First-principles data

rev-vdW-DF2 predicts that [CH3][N]1[Si]2[N]([CH3])[C]12[CH3] adsorbed on Ni/Si-terminated NiSi(010) (axes b < a < c) has a shortest Si–Ni bond length between adsorbate and surface of 2.23 Å, a shortest silicon-silicon bond from adsorbate to surface of 2.37 Å, a r_max(C–N), adsorbate-internal bonds of 1.44 Å, a r_max(N–Si), adsorbate-internal bonds of 1.89 Å, a d(Si–C) in the adsorbate of 2.34 Å and an intra-adsorbate C–C bond length of 1.49 Å.